DFT results

Q: What does ωB97M-V/SMD//B3LYP-D4 give for the second intermediate in the aqueous cleavage of the Ge-Si bond of Ge(OH)3-SiH3 (a cluster model of SiGe) by F⁻ (3 further explicit waters, etchant at 1 mol/L, associative path; at this point: with the bond broken and a new group on the center)?
A: The IAO charge on the central Ge atom is 1.83 e, the q_IAO(leaving Si) is -0.25 e and the Wiberg bond order of the new Ge–F bond is 0.62.

Q: What does ωB97M-V/SMD//B3LYP-D4 give for the 3rd TS of Ge-Si scission in SiGe wet etching (etchant HF, water solvent, cluster model Ge(SiH3)(OH)2-SiH3) (3 further explicit waters, etchant at 1 mol/L, associative path; at this point: 2 H transfers)?
A: The IAO charge on the central Ge atom is 1.37 e and the q_IAO(leaving Si) is -0.07 e.